Simulation summary

At the r2SCAN level, GaBr2I (space group P63/mmc) (-1.5% biaxial strain in the (11-20) plane, other dimensions held) shows a mean electronic relative permittivity of 4.870 and a long-wavelength refractive index (mean over directions) of 2.207. At the PBEsol level, ordered AlTa0.5Nb0.5O4 (space group Imm2) shows a mean electronic relative permittivity of 4.974 and a long-wavelength refractive index (mean over directions) of 2.230. According to PBEsol, silicon(IV) oxide (space group C2) has a mean electronic relative permittivity of 2.220 and a long-wavelength refractive index (mean over directions) of 1.490. In experiments on SiO2 (amorphous), the electronic permittivity is 2.13. In experiments on SiO2 (quartz), the refractive index is 1.544 (at 589 nm, single tabulated index). At the PBEsol level, LiSrP (space group P4/nmm) (remark: doubtful) shows a mean electronic relative permittivity of 9.465, a mean lattice thermal conductivity at 300 K of 4.063 W/(m K), a lattice thermal conductivity across the c axis at 300 K of 4.407 W/(m K), a lattice thermal conductivity along the c axis at 300 K of 3.377 W/(m K), a mean lattice thermal conductivity at 300 K with a single isotope of each element of 4.136 W/(m K) and a long-wavelength refractive index (mean over directions) of 3.077.